Calculated properties

formula; case; method; largest ∠F–Ge–O [deg]
gaseous GeF3(OH)⁻; doublet, anion of: trifluoro(hydroxy)germane; ωB97X-D3(BJ); 106